[r2SCAN on r2SCAN+rVV10 geometries] a free-standing (001) film of 6 cation layers cut from monoclinic (P21/c) HfO2, with 1 HCl taken up on each face per 26 Å² cell (remark: not checked against measurements): surface energy γ (mean of both faces, relative to the crystal and free HCl at 0 K) = 0.53 J m⁻², total energy referenced to the bulk monoclinic (P21/c) crystal and isolated HCl molecules at T = 0 K = 144.4 meV per cation, adsorption energy per HCl relative to the bare film (negative if favorable) = -2.042 eV